Task: estimate the r2SCAN+rVV10 result for Rh2B3 (rhodium boride) [P63/mmc, hexagonal].
Answer: enthalpy of formation -0.15 eV per atom